Simulation summary

a-SiO2 slab with 4.1 surface OH per nm², bis(ethylbenzene)molybdenum adsorbed on a full inhibitor layer of acetic acid (bound by AcOH + OH* → C2H3O2* + H2O; 3.4 per nm²), 1.45 nm² cell by transition-state theory on HSE06-D3(BJ)//r2SCAN+rVV10 (remark: not checked against measurements; one patch of a glass that a learned potential made; the slab has a lower form; with estimated vibrations) → Arrhenius activation energy for molecular desorption (250 °C) 0.63 eV, decadic logarithm of the molecular desorption rate constant in s⁻¹ at 150 °C 11.0, decadic logarithm of the molecular desorption rate constant in s⁻¹ at 250 °C 12.4
a-Al2O3 slab with 7.2 surface OH per nm², bis(cyclopentadienyl)dihydridomolybdenum adsorbed on a full inhibitor layer of acetylacetone (enol) (bound by Hacac + OH* → C5H7O2* + H2O; 3.6 per nm²), 1.11 nm² cell by transition-state theory on HSE06-D3(BJ)//r2SCAN+rVV10 (remark: not checked against measurements; one patch of a glass that a learned potential made; the slab has a lower form; with estimated vibrations) → Arrhenius activation energy for molecular desorption (250 °C) 0.55 eV, decadic logarithm of the molecular desorption rate constant in s⁻¹ at 150 °C 10.4, decadic logarithm of the molecular desorption rate constant in s⁻¹ at 250 °C 11.7, decadic logarithm of the molecular desorption rate constant in s⁻¹ at 350 °C 12.5
clean tungsten (110) surface, tetrakis(dimethylamido)zirconium adsorbed on a full inhibitor layer of aniline (bound by aniline → C6H6N* + ½ H2; 2.0 per nm²), 1.48 nm² cell by transition-state theory on r2SCAN+rVV10 (remark: not checked against measurements; its electronic state is in doubt; with estimated vibrations) → Arrhenius activation energy for molecular desorption (250 °C) 0.91 eV, log10(ν_des / s⁻¹) for desorption of the intact molecule at 250 °C 19.0, decadic logarithm of the molecular desorption rate constant in s⁻¹ at 150 °C 8.1, decadic logarithm of the molecular desorption rate constant in s⁻¹ at 250 °C 10.2, decadic logarithm of the molecular desorption rate constant in s⁻¹ at 350 °C 11.6
amorphous Si3N4 with surface densities of 4.3 NH2 and 4.3 NH per nm², MoCl5 adsorbed on a full inhibitor layer of hexafluoroacetylacetone (enol) (bound by Hhfac + NH2* → C5HO2F6* + NH3; 1.7 per nm²), less one molecule per cell,, 1.16 nm² cell by transition-state theory on optB88-vdW//r2SCAN+rVV10 (remark: not checked against measurements; one patch of a glass that a learned potential made; the slab has a lower form; with estimated vibrations) → Arrhenius activation energy for molecular desorption (400 °C) 1.32 eV, decadic logarithm of the molecular desorption rate constant in s⁻¹ at 250 °C 5.2, decadic logarithm of the molecular desorption rate constant in s⁻¹ at 400 °C 8.0, decadic logarithm of the molecular desorption rate constant in s⁻¹ at 550 °C 9.8